Lu2ScInN (space group P4/mmm, no. 123), keeping the Y2ScInN lattice; BEEF-vdW; electronic DOS in a window of about ±0.2 eV centered on the Fermi energy: 0.509 states/eV per atom; Hill-averaged shear modulus GH: 60.58 GPa; Young's modulus (Voigt–Reuss–Hill average): 143.1 GPa; elastic tensor component C11: 147.0 GPa; elastic tensor component C12: 24.29 GPa; elastic tensor component C13: 43.08 GPa
CoNi2 (space group C2/m, no. 12); PBEsol; electronic DOS in a window of about ±0.2 eV centered on the Fermi energy: 1.069 states/eV per atom; spin polarization P close to the Fermi level: -71.02 %; largest on-site spin moment: 1.661 μB